Calculations on Fe4Pt6CoNi (P4/mmm) (superlattice with a 1 + 1 repeat) with AM05 yield a magnetization M of 1.36 μ_B/atom.